Simulation summary

Formula & Case & Theory & Remark & Log10 of the Eyring rate per bond in s⁻¹ (80 °C, 1 mol/L of preassociated etchant) & Log10 of the Eyring rate per bond in s⁻¹ (160 °C, 1 mol/L of preassociated etchant) \\
\hline
the aqueous cleavage of the Si-O bond of Si(CH3)3-OSiH3 (a cluster model of a low-k organosilicate) by H3PO4 with H3O⁺ & 3 further explicit waters, etchant at 1 mol/L, its parts already together, direct path with no adduct & ωB97M-V/SMD//B3LYP-D4 & this method missed its lab check; the change with temperature is unreliable & -2.4 & -1.4 \\